formula & space group & method & harmonic average of the effective mass of holes over crystal directions [m_e] \\
\hline
Cs6TaNbPo8 & P-43m & HLE17 & 1.281 \\